Simulation summary

Compound	Case	Theory	Remark	Infrared band strength per cell for out-of-plane polarisation [km/mol]
otherwise H-terminated Si(110)	band of the bend of H bonded to Ge and Si (the higher in wavenumber of 2 such; one mode per cell) at the reacting site after the step GeH3* → GeH* + H2(g) (at two bonded surface atoms (Si-GeH3 and Si-H)), 1.3 nm² per periodic cell	rev-vdW-DF2	not checked against measurements; the product may have lower forms	2.9
α-cristobalite SiO$_2$(101) with a single-silanol density of 4.9 nm⁻²	band of the bend of OH bonded to Mo (mixed with the bend of OH bonded to Si; one mode per cell) at the reacting site after the step O-MoCl4* + H2O → O-MoCl3(OH)* + HCl (earlier: MoCl5 binds at O-H and loses Cl as HCl), 1.6 nm² per periodic cell	rev-vdW-DF2	not checked against measurements; the product may have lower forms	29